First-principles data

Q: What does ωB97X-D3(BJ) give for the product complex of the gas-phase protolysis Ru(Me-amd)2(CO)2 + H2O2 → Ru(Me-amd)(OOH)(CO)2 + HMe-amd (singlet; HMe-amd: N,N'-dimethylacetamidine, Me-amd: N,N'-dimethylacetamidinate)?
A: The Ru-N internuclear distance for the bond broken in going from reactants to products is 2.14 angstrom, the Mayer bond order of the Ru–N bond broken in the reaction is 0.43, the H-O internuclear distance for the bond broken in going from reactants to products is 1.64 angstrom, the Mayer bond order of the H–O bond broken in the reaction is 0.16, the Ru–O distance (bond formed in the reaction) is 2.08 angstrom and the MBO(Ru–O) for the bond formed during the reaction is 0.58.

Q: What does ωB97X-D3(BJ) give for the reactant complex of the gas-phase protolysis Ru(Me-amd)2(CO)2 + N2H4 → Ru(Me-amd)(NH2NH)(CO)2 + HMe-amd (singlet; HMe-amd: N,N'-dimethylacetamidine, Me-amd: N,N'-dimethylacetamidinate)?
A: The Ru-N internuclear distance for the bond broken in going from reactants to products is 2.11 angstrom, the Mayer bond order of the Ru–N bond broken in the reaction is 0.56, the H-N internuclear distance for the bond broken in going from reactants to products is 1.04 angstrom, the Mayer bond order of the H–N bond broken in the reaction is 0.88, the Ru–N distance (bond formed in the reaction) is 2.13 angstrom and the MBO(Ru–N) for the bond formed during the reaction is 0.53.